According to RPBE, Zn at the Σ5 (210)[001] symmetric tilt grain boundary in fcc Rh (1.24 solute atoms per nm²) (remark: the same calculation in r2SCAN missed its lab check) has a min. E_seg, E(most stable segregation site) − E(most stable site in bulk Rh) of -0.24 eV.